TaRh2 (Cmcm), (0 0 1)-oriented surface, t_film = 9.7 Å
functional: PBEsol
work function: 4.73 eV

CaZr4Zn5 (P4/mmm), (1 0 1)-oriented surface, t_film = 13.2 Å
functional: GAM
work function: 3.52 eV

Hf6NiSe2 (P-62m), (10-10)-oriented surface, t_film = 6.3 Å
functional: r²SCAN
work function: 3.83 eV

NaCl-type NpTe, (1 1 0)-oriented surface, t_film = 12.9 Å
functional: r²SCAN
work function: 3.08 eV

TiPo (P63/mmc), (10-10) surface, 6.5 Å film
functional: N12
work function: 3.57 eV

Ti5Rh4Pt (P4/mmm), (1 0 1)-oriented surface, t_film = 11.4 Å
functional: r²SCAN
work function: 3.98 eV

Ta2CS2, 2D sheet
functional: r²SCAN
work function: 5.49 eV

Y2Ni2Cu3 (C2/m), (1 0 0)-oriented surface, t_film = 13.2 Å
functional: BEEF-vdW
work function: 3.32 eV

PdNiSn4 (P4/mmm), (1 0 1)-oriented surface, t_film = 7.3 Å
functional: r²SCAN
work function: 4.48 eV

Ta5Cr (C2/m), (1 1 0)-oriented surface, t_film = 9.1 Å
functional: LDA
work function: 3.50 eV

CaZn2GaAl (I-4m2), (1 0 0)-oriented surface, t_film = 4.1 Å
functional: HSE06
work function: 3.50 eV

CaIrInGa2Al (Pmma), (0 0 1)-oriented surface, t_film = 14.2 Å
functional: HSE06
work function: 3.13 eV

Fe (Fm-3m), (1 1 1)-oriented surface, t_film = 9.8 Å
functional: rMS-RPBEl
remark: doubtful
work function: 4.42 eV
experiment: Fe (bcc, Im-3m): work function 4.81 eV (single crystal, (111) face, photoemission)

Fe5Pt3PdNi (P4mm), (1 1 0)-oriented surface, t_film = 3.8 Å
functional: PBEsol
work function: 4.98 eV

Pt2Cu, (0001) film, about 13 Å thick, with Au for the outermost Pt
functional: HSE12
remark: doubtful
work function: 4.85 eV

Na2TaVSe4 (P-6m2), (11-20) surface, 6.9 Å film
functional: HSE06
work function: 3.63 eV